{"compound": "indium zinc oxide (amorphous, 1 In per 2 Zn)", "system": "Zn atom (bonded to 4 O; 3.98 Å from the defect) at an O vacancy (charge +2; the missing O was bonded to 2 In and 2 Zn; nearest metals In at 2.4 Å, Zn at 2.5 Å, Zn at 2.7 Å, In at 2.8 Å and Zn at 2.9 Å)", "method": "LAK on r2SCAN geometries", "remark": "such values missed their lab check; a learned potential made the glass; includes a lasting rearrangement of the glass", "quadrupole coupling C_Q of ⁶⁷Zn [MHz]": 22.5}
{"compound": "gallium zinc oxide (amorphous, 1 Ga per 2 Zn)", "system": "Zn atom (bonded to 4 O; to 3 O without the defect; 2.74 Å from the defect) at interstitial H (charge -1; as a hydroxyl; nearest metals Ga at 2.4 Å, Zn at 2.5 Å, Zn at 2.5 Å, Zn at 2.7 Å and Zn at 2.7 Å)", "method": "HSE06 on r2SCAN geometries", "remark": "such values missed their lab check; a learned potential made the glass; metals trap two of the electrons, and in HSE06 such forms are almost never as stable as charge +1; includes a lasting rearrangement of the glass", "quadrupole coupling C_Q of ⁶⁷Zn [MHz]": 30.8}